Computed values

According to HSE06, H-containing B_Si complex near the SiO2/Si(001) interface (model no. 2) (8.0 Å into the Si from interface 1) (remark: one site in one model; not checked against measurements) has a binding energy (positive if bound) relative to interstitial H 7.0 Å into the Si (Fermi level at the VBM of Si) of 0.85 eV, a binding energy (positive if bound) relative to interstitial H 7.0 Å into the Si (Fermi level at mid-gap of Si) of 0.85 eV and a binding energy (positive if bound) relative to interstitial H 7.0 Å into the Si (Fermi level at the CBM of Si) of 0.13 eV.